| formula | symmetry | system | theory | remark | result | experimental value |
|---|---|---|---|---|---|---|
| HfSi5N8 | R-3m, No. 166 | - | GFN1-xTB (tight binding) | - | elastic stiffness constant C13 130.2 GPa; elastic stiffness constant C33 430.1 GPa; elastic stiffness constant C44 143.5 GPa; VRH Poisson's ratio 0.220; longitudinal sound velocity vl (polycrystalline) 8.877 km s⁻¹; transverse acoustic velocity vT in polycrystalline form 5.316 km s⁻¹ | - |
| SiGe | Pmm2, No. 25 | - | GFN1-xTB (tight binding) | - | average volume per atom 23 Å³ per atom | - |
| orthorhombic barium titanate | - | - | HSE06 | - | calculated lowest direct bandgap 3.992 eV | BaTiO3 (tetragonal, P4mm): smallest direct gap = 3.05 eV (single crystal, 298 K, from k^2 extrapolation, optical absorption edge) |
| B2AsSb | P3m1 | - | r2SCAN+rVV10 | without LO-TO splitting | highest-frequency Γ mode without LO–TO splitting 677 cm^-1 | - |
| Cr4InAuS8 | F-43m, No. 216 | collinear AFM, moments changing sign from one (001) plane to the next | LDA | - | magnetic moment 0.0 μB per atom | - |
| SbNbP2Cl2 | P-6m2, No. 187 | at 0.5 gigapascals | LDA | - | electronic density of states near the Fermi level (within about 0.2 eV) 0.510 states/eV per atom | - |
| TiNiGeSi | Pmn21 | - | revPBE | - | average volume per atom 14 Å³ per atom | - |
| In2B4N3P3 | P3m1 | - | rev-vdW-DF2 | doubtful: the cells may differ in a second way, such as a distortion that only some of them made, so their differences needn't come from the stated change | average volume per atom 14 Å³ per atom | - |
| Al9Co2Eu | P6/mmm, No. 191 | +3% uniaxial strain parallel to [1-100] | PBE | - | average transverse strain -0.733 % | - |
| Hg3Pd7Ba2O14 | C2/m, No. 12 | - | r2SCAN+D3(BJ) | - | calculated band-gap energy 0.0 eV | - |
| Al8CuAg3 | C222, No. 21 | biaxial ε∥ = +0.8%, (001) plane | PBE | - | average volume per atom 17 Å³ per atom | - |
| Sn2Hg4S5Te | P3m1, No. 156 | at 1 gigapascals | PBE | - | average volume per atom 23 Å³ per atom | - |
| B2 CoHf | Pm-3m, No. 221 | - | LDA | not the ground state | average band velocity magnitude at EF 4.055 10⁵ m/s | - |
| NaCrSe2 | R-3m | +2% biaxial strain in the (0001) plane | MACE-MPA-0 (machine-learned potential) | - | energy relative to the unstrained structure 5.799 meV/atom; average in-plane stress (σxx + σyy)/2 (tensile > 0) 2.119 GPa | - |
| Sn2Ni2Cu3Ag | Amm2, No. 38 | - | MACE-MPA-0 (machine-learned potential) | - | average volume per atom 15 Å³ per atom | - |
| Ag3Co2 | R-3m, No. 166 | - | PBE | - | magnetic moment 0.7 μB per atom | - |